First-principles data

Crystal & Symmetry & Theory & Density [g/cm³] & Energy above competing phases [meV/atom] & Cohesive energy [eV/atom] \\
\hline
Ag2ZnCl6 & C2/m, monoclinic & r2SCAN+rVV10 & 3.98 & 30 & 2.59 \\
AgScSeS & F-43m, cubic & DFT (r2SCAN) & 5.31 & 60 & 4.41 \\